DFT results

[HSE06] Pb2Cd3S3Se2 in R3m: volume = 30.6 Å³ per atom